Simulation summary

| Crystal | Space group | Method | Bulk modulus K [GPa] |
|---|---|---|---|
| rhombohedral Mg₂Zn₅S₅Te₂ | R3m, no. 160 | PET-OMat-S (machine-learned potential) | 54 |
| hexagonal Ni₂GaZn intermetallic | P6₃/mmc, no. 194 | MACE-MPA-0 (machine-learned potential) | 124 |